NiIn2 in I4/mcm, (100) surface, 9.5 Å film; PBE (remark: doubtful: it includes the strain energy of another functional's geometry); surface energy γ 0.7 J/m2
MnP-type NiSi(001) surface in Pnma, 11.1 Å thick; PBE; surface energy γ 2.0 J/m2